Q: What does r2SCAN meta-GGA give for GeLi2O3 in Cmc2_1?
A: The oxidation potential vs. Li metal is 3.65 V, the Qox (first step, Li extraction) is 239 mAh/g and the gravimetric lithium storage capacity in the initial reduction step is 199 mAh/g.

Q: What does r2SCAN meta-GGA give for β-AsLi3O4?
A: The oxidation potential vs. Li metal is 4.06 V, the onset voltage of reduction relative to lithium is 1.42 V, the Qox (first step, Li extraction) is 336 mAh/g and the gravimetric lithium storage capacity in the initial reduction step is 336 mAh/g.